At the HSE06 level, C15H9NO4S [P-1] shows a theoretical electronic band gap of 3.2 eV.

According to r2SCAN, SrPd4CuSb2 [R-3m] has a DOS at EF of 0.54 per eV per atom.

According to r2SCAN, VMnFeCo [F-43m] has a V 3d PDOS at EF (states/eV/V atom) of 0.29, a Mn 3d PDOS at EF (states/eV/Mn atom) of 0.20, a Fe 3d PDOS at EF (states/eV/Fe atom) of 0.12 and a Co 3d PDOS at EF (states/eV/Co atom) of 0.15.

At the r2SCAN level, RaPa(PO4)2 [C2/c] shows an enthalpy of formation of -3.1 eV atom⁻¹.